## W-substituted NiSi2(111) (Si-terminated, one Si → W, site depth 3.0 Å), W displaced from the lattice site after relaxation
RPBE on rescaled rev-vdW-DF2 geometries results
remark: the same calculation in rev-vdW-DF2 missed its lab check on pure metals
E_f(W_Si) with respect to solid W and Si: 1.43 eV
impurity segregation energy, E(this site) − E(same site type 4.6 Å deep): 0.09 eV

## a-InGaZnO4 (6.9 OH/nm²), surface In atom (bonded to 4 O, and to I of the adsorbate; 0.7 Å below the adsorbate-free surface's top heavy atom) beside reacted SiH2I2 (split into SiH2 (on O), I (on Zn) and I (on In)), coverage 0.86 × 10¹⁴ cm⁻²
PBEsol ΔSCF on r²SCAN+rVV10 geometries results
remark: its lab check passed, but had no case like this; one small patch, and a learned potential made the glass; the surface is metastable, as it has a lower form; other products may be lower
EB(In 3d5/2) − EB(substrate In 3d5/2): 0.76 eV

## a-HfO2 (6.7 OH/nm²), reaction O-[C5H13O2Si]* + Hf(NMe2)4 → O-Hf(NMe2)3* + [C5H13O2Si]NMe2* (Hf(NMe2)4 = tetrakis(dimethylamido)hafnium) at a full inhibitor layer of trimethoxy(propyl)silane (bound by Si(nPr)(OMe)3 + H* → SiC5H13O2* + CH4O; 2.5 per nm²), in-plane cell area 1.19 nm², pressure of the gas 10 Pa
transition-state theory on HSE06-D3(BJ)//r²SCAN+rVV10 results
remark: not checked against measurements; from a constrained structure, not a true saddle; one patch of a glass that a learned potential made; with estimated vibrations
log10 of the rate constant from the adsorbed state in s⁻¹ at 250 °C: -28.7

## hexagonal 4H-CdHfO3, at zero stress
PBEsol results
remark: not checked against measurements; the 4H hexagonal cell's phonons weren't tested
relative phase energy E − E(perovskite): 309.7 meV per formula unit

## clean a-Al2O3 slab, surface O atom (bonded to 3 Al; 0.7 Å below the surface's top heavy atom)
HSE06 ΔSCF on r²SCAN+rVV10 geometries results
remark: one small patch, and a learned potential made the glass
binding energy Eb of the oxygen 1s level with respect to the vacuum level on a scale anchored to one measured peak: 536.41 eV
EB(O 1s) − EB(substrate O 1s): -0.41 eV

## NiZrSi (Pnma), r2SCAN cell and atomic positions, with c > a > b
PBEsol results
ρ₀λ product along a (constant mean free path approximation): 101 ×10⁻¹⁶ Ω m²
ρλ along the b axis at constant λ: 69.7 ×10⁻¹⁶ Ω m²
(ρ₀λ)_c, constant mean free path: 75.0 ×10⁻¹⁶ Ω m²
ρλ product (constant mean free path, from the direction-averaged conductivity): 79.9 ×10⁻¹⁶ Ω m²

## gas-phase reaction Ir(EtCp)(CO)2 → Ir(EtCp)(CO) + CO
a collision-limit estimate on r²SCAN-D4//PBE0-D3(BJ) results
remark: not checked against measurements; a ground state's spin is unsure
log₁₀ of the upper-bound high-pressure-limit rate coefficient in s⁻¹ at 200 °C: -14.1
log₁₀ of the upper-bound high-pressure-limit rate coefficient in s⁻¹ at 300 °C: -8.4
log₁₀ of the upper-bound high-pressure-limit rate coefficient in s⁻¹ at 400 °C: -4.4

## an isolated pair of neutral K and Y atoms, lowest electronic state found, spin-unrestricted
scalar-relativistic r²SCAN results
remark: spin-contaminated, so the true ground state's may differ
twice the total spin projection (2S_z) at 1.2 Å: 0.00
twice the total spin projection (2S_z) at 1.3 Å: 0.00

## gas-phase reaction Y(NEt2)3 → Y(NEt2)2 + NEt2
a collision-limit estimate on ωB97M-V//PBE0-D3(BJ) results
remark: not checked against measurements
log₁₀ of the upper-bound high-pressure-limit rate coefficient in s⁻¹ at 200 °C: -19.7
log₁₀ of the upper-bound high-pressure-limit rate coefficient in s⁻¹ at 300 °C: -12.6
log₁₀ of the upper-bound high-pressure-limit rate coefficient in s⁻¹ at 400 °C: -7.6

## yttrium and tantalum co-doped tetragonal-phase ZrO2 (P42/nmc), at 6.25% and 6.25% of cation sites, respectively, zero stress, one Zr28Y2Ta2O64 special quasirandom structure (SQS)
LDA results
remark: not checked against measurements
smallest of the three pseudocubic lattice parameters: 5.036 Å
intermediate axis length of the pseudocubic unit cell: 5.059 Å
longest edge of the pseudocubic cell: 5.103 Å

## β-Ga2O3 (C2/m) with substitutional B_Ga at a concentration of 3.2×10²¹ cm⁻³ (8.33% of Ga sites), periodic supercell, dopant charge state q = 0, site next to 4 O, undoped r2SCAN cell parameters, SOC not included
r²SCAN results
remark: not checked against measurements
zone-folding-corrected conduction-band group velocity relative to the undoped band's, at the Fermi level that one electron per dopant would give: 0.97
Bloch spectral weight of the unfolded CB where EF would lie if each dopant donated one electron: 88 %
fraction of conduction-band weight on boron at the level one electron per dopant would fill to: 1.0 %
contribution of the replaced host atom to the conduction band before doping, at the Fermi level for one electron per dopant: 3.6 %

## Gd-doped polar orthorhombic Hf0.5Zr0.5O2 (Pca2₁) with Gd on 18.8% of cation sites and charge-compensating vacancies on 4.69% of O sites, zero stress, one Hf13Zr13Gd6O61 special quasirandom structure (SQS)
HSE06 results
remark: not checked against measurements; the polar phase is strongly distorted; a more distorted form of the stress-free polar phase is lower
ε∞ (mean): 4.37

## a-InGaZnO (In:Ga:Zn = 1:2:1) with one O atom replaced by N, O site, d(O–Ga) = 1.95, 1.98 Å, d(O–Zn) = 2.03 Å and d(O–In) = 2.16 Å in the defect-free cell
r²SCAN results
remark: a learned potential made the glass; not checked against measurements, and a related check on crystals missed; the RPA puts such levels lower in energy; one site in one model
(−1/+1) defect level below the bottom of the conduction band: 0.73 eV

## gas-phase dissociative electron attachment e⁻ + PhOMe → OPh⁻ + CH3, parent molecule: anisole
r²SCAN-D4//ωB97X-D3(BJ) results
remark: not checked against measurements
0 K thermochemical threshold energy: 0.25 eV

## bare Ru(0001), reaction Ru(C6H6)(chd) → C12H13Ru* + H* (by C-H scission; Ru(C6H6)(chd) = (benzene)(1,3-cyclohexadiene)ruthenium) at a full inhibitor layer of aniline (bound by aniline → C6H6N* + ½ H2; 1.9 per nm²), less one molecule per cell,, 1.57 nm² cell
optB88-vdW//r²SCAN+rVV10 results
remark: not checked against measurements; an unconfirmed saddle
apparent activation energy relative to the separated reactants: -1.91 eV
surface reaction barrier starting from the adsorbed state: 0.41 eV
ΔE‡ shift of the TS level by the inhibitor (inhibited − uninhibited, best site on each): 0.55 eV

## gaseous Co(CO)2(NO)(CNMe), name: dicarbonyl(methyl isocyanide)(nitrosyl)cobalt
ωB97X-D3(BJ) results
zero-point energy correction: 1.948 eV